Simulation summary

Task: estimate the PBEsol ΔSCF on r²SCAN+rVV10 geometries result for a surface Al atom (bonded to F and 2 O, and to C of the adsorbate; 1.1 Å below the adsorbate-free surface's top heavy atom) beside reacted CF2 (split into CF (on Al and O) and F (on Al)) on amorphous Al2O3 with 7.2 F per nm² (coverage 0.90 per nm²) (remark: its lab check passed, but had no case like this; one small patch, and a learned potential made the glass; the surface is metastable, as it has a lower form; other products may be lower).
Answer: XPS chemical shift of Al 2p3/2 from the substrate component -0.60 eV

Task: estimate the PBEsol ΔSCF on r²SCAN+rVV10 geometries result for a surface Al atom (bonded to 3 N and F; 1.8 Å below the adsorbate-free surface's top heavy atom) beside intact adsorbed pyridine on (0001) surface of AlN with three fluorine atoms for every four outermost aluminum atoms (coverage = 1.00/nm2) (remark: its lab check passed, but had no case like this; the slab has an unscreened polarization field; the slab's own field lowers the top's lines by roughly 0.55 eV against the substrate's; a bond of the surface opens).
Answer: XPS chemical shift of Al 2p3/2 from the substrate component 0.73 eV